DFT results

According to rev-vdW-DF2, a 2-atom Au cluster on the bare, p(2×2)-reconstructed Si(100) surface with buckled dimers (unreacted with the surface) (remark: the same calculation in r2SCAN+rVV10 missed its lab check; may include a change of the surface itself; a much lower form may have been missed; the heaped form may be barely stable, or a saddle) has an energy of the heaped or upright form less the flat-lying form of 2.11 eV.
At the RPBE level, Rh_3/θ-TaN(0001):NH (1 ML, on the next N sites) (unreacted with the surface) (remark: the same calculation in r2SCAN+rVV10 missed its lab check; rests on an intact structure that is metastable against reacting with the surface; an idealized termination) shows an energy of the heaped or upright form less the flat-lying form of -1.26 eV.
According to r2SCAN+rVV10, copper cluster containing 5 atoms, supported on molybdenum(110) (unreacted with the surface) (remark: this method missed its lab check) has an energy of the heaped or upright form less the flat-lying form of 1.00 eV.
At the r2SCAN+rVV10 level, a cluster of 4 Sn atoms on the bare GaN(10-10) surface (unreacted with the surface) (remark: this method missed its lab check) shows an energy of the heaped or upright form less the flat-lying form of 1.43 eV.
According to DFT-PBEsol, Rh_6 adsorbed on the (2×2) O(hcp)/Ru(0001) surface at 0.25 ML O coverage (unreacted with the surface) (remark: the same calculation in r2SCAN+rVV10 missed its lab check; a larger cell may hold a lower, longer shape; rests on an intact structure that is metastable against reacting with the surface) has an energy of the heaped or upright form less the flat-lying form of 1.20 eV.
According to r2SCAN+rVV10, a supported W cluster of 4 atoms on α-SiO<sub>2</sub>(101) (cristobalite) with 4.9 single SiOH/nm² (unreacted with the surface) (remark: this method missed its lab check; may include a change of the surface itself; rests on an intact structure that is metastable against reacting with the surface) has an energy of the heaped or upright form less the flat-lying form of 0.24 eV.
According to DFT-PBEsol, W2 cluster adsorbed on monolayer WSe<sub>2</sub> (unreacted with the surface) (remark: the same calculation in r2SCAN+rVV10 missed its lab check; rests on an intact structure that is metastable against reacting with the surface) has an energy of the heaped or upright form less the flat-lying form of 0.08 eV.
According to RPBE, a cluster of 5 Al atoms on the bare ZrN(100) surface (unreacted with the surface) (remark: the same calculation in r2SCAN+rVV10 missed its lab check; the program warned about an electronic state) has an energy of the heaped or upright form less the flat-lying form of 0.21 eV.
At the HSE06+D3(BJ)//r2SCAN+rVV10 level, Ag_4 on ML 1T-HfS<sub>2</sub> (unreacted with the surface) (remark: the same calculation in r2SCAN+rVV10 missed its lab check; the program warned about an electronic state) shows an energy of the heaped or upright form less the flat-lying form of -0.49 eV.
At the RPBE level, platinum cluster containing 3 atoms, supported on aluminum(111) (unreacted with the surface) (remark: the same calculation in r2SCAN+rVV10 missed its lab check) shows an energy of the heaped or upright form less the flat-lying form of 2.41 eV.
According to HSE06+D3(BJ)//r2SCAN+rVV10, a 4-atom Pt cluster on bare β-Si3N4(0001) (unreacted with the surface) (remark: the same calculation in r2SCAN+rVV10 missed its lab check; the surface is metastable, as it has a lower form) has an energy of the heaped or upright form less the flat-lying form of 1.01 eV.
According to RPBE, 4-atom Sb cluster on the TiN(111) surface terminated with a monolayer of NH substituting for the next N layer (unreacted with the surface) (remark: the same calculation in r2SCAN+rVV10 missed its lab check; an idealized termination) has an energy of the heaped or upright form less the flat-lying form of -1.45 eV.
At the RPBE level, a 4-atom W cluster on Ti(0001) (unreacted with the surface) (remark: the same calculation in r2SCAN+rVV10 missed its lab check; the slab's magnetism may be an artefact) shows an energy of the heaped or upright form less the flat-lying form of 1.51 eV.
According to rev-vdW-DF2, Ir5 cluster adsorbed on monolayer WS<sub>2</sub> (unreacted with the surface) (remark: the same calculation in r2SCAN+rVV10 missed its lab check) has an energy of the heaped or upright form less the flat-lying form of -1.35 eV.
According to DFT-PBEsol, Ag5 cluster adsorbed on monolayer MoS<sub>2</sub> (unreacted with the surface) (remark: the same calculation in r2SCAN+rVV10 missed its lab check; the flat form isn't level) has an energy of the heaped or upright form less the flat-lying form of -0.04 eV.
According to r2SCAN+rVV10, copper cluster containing 4 atoms, supported on tungsten(110) (unreacted with the surface) (remark: this method missed its lab check) has an energy of the heaped or upright form less the flat-lying form of 1.35 eV.
According to rev-vdW-DF2, a 5-atom Ta cluster on monolayer h-BN (unreacted with the surface) (remark: the same calculation in r2SCAN+rVV10 missed its lab check) has an energy of the heaped or upright form less the flat-lying form of -1.12 eV.
According to DFT-PBEsol, supported W_5 cluster on bare β-phase Mo<sub>2</sub>N(001) (unreacted with the surface) (remark: the same calculation in r2SCAN+rVV10 missed its lab check; rests on an intact structure that is metastable against reacting with the surface) has an energy of the heaped or upright form less the flat-lying form of -0.10 eV.
At the r2SCAN+rVV10 level, silver cluster containing 4 atoms, supported on copper(111) (unreacted with the surface) (remark: this method missed its lab check) shows an energy of the heaped or upright form less the flat-lying form of 0.74 eV.
At the rev-vdW-DF2 level, a 5-atom Rh cluster on monolayer MoSe2 (unreacted with the surface) (remark: the same calculation in r2SCAN+rVV10 missed its lab check; the flat form isn't level) shows an energy of the heaped or upright form less the flat-lying form of -0.76 eV.
At the r2SCAN+rVV10 level, 4-atom Ta cluster on clean W<sub>2</sub>N(001) in the tetragonal β-Mo<sub>2</sub>N structure type (unreacted with the surface) (remark: this method missed its lab check; rests on an intact structure that is metastable against reacting with the surface; the slab's magnetism may be an artefact; the surface is metastable, as it has a lower form) shows an energy of the heaped or upright form less the flat-lying form of 2.73 eV.
At the r2SCAN+rVV10 level, Al5 cluster adsorbed on clean alpha-Al<sub>2</sub>O<sub>3</sub>(0001) (unreacted with the surface) (remark: this method missed its lab check; the flat form isn't level) shows an energy of the heaped or upright form less the flat-lying form of -0.08 eV.
At the DFT-PBEsol level, Zn_3 cluster on the clean m-HfO<sub>2</sub>(-111) surface (unreacted with the surface) (remark: the same calculation in r2SCAN+rVV10 missed its lab check) shows an energy of the heaped or upright form less the flat-lying form of 0.52 eV.
At the r2SCAN+rVV10 level, W3 cluster adsorbed on clean alpha-MoO<sub>3</sub>(010) (unreacted with the surface) (remark: this method missed its lab check; an atom lies within the surface; may include a change of the surface itself; rests on an intact structure that is metastable against reacting with the surface; the flat form isn't level) shows an energy of the heaped or upright form less the flat-lying form of -0.37 eV.
According to DFT-PBEsol, a 4-atom Cu cluster on bare bixbyite In2O3(111) (unreacted with the surface) (remark: the same calculation in r2SCAN+rVV10 missed its lab check) has an energy of the heaped or upright form less the flat-lying form of -0.28 eV.
According to DFT-PBEsol, titanium cluster containing 6 atoms, supported on iridium(111) (unreacted with the surface) (remark: the same calculation in r2SCAN+rVV10 missed its lab check; a larger cell may hold a lower, longer shape) has an energy of the heaped or upright form less the flat-lying form of 2.27 eV.
At the r2SCAN+rVV10 level, Fe_3 cluster on graphene (unreacted with the surface) (remark: this method missed its lab check) shows an energy of the heaped or upright form less the flat-lying form of -0.21 eV.
At the RPBE level, a cluster of 5 tungsten atoms on adsorbate-free CoSi<sub>2</sub>(111) whose surface is a Si-Co-Si trilayer (unreacted with the surface) (remark: the same calculation in r2SCAN+rVV10 missed its lab check; rests on an intact structure that is metastable against reacting with the surface) shows an energy of the heaped or upright form less the flat-lying form of -0.61 eV.
At the r2SCAN+rVV10 level, Mo3 cluster adsorbed on monolayer MoTe<sub>2</sub> (unreacted with the surface) (remark: this method missed its lab check; the flat form isn't level) shows an energy of the heaped or upright form less the flat-lying form of 0.22 eV.
According to rev-vdW-DF2, a cluster of 4 Mo atoms on the bare AlN(10-10) surface (unreacted with the surface) (remark: the same calculation in r2SCAN+rVV10 missed its lab check; the flat form isn't level) has an energy of the heaped or upright form less the flat-lying form of 0.56 eV.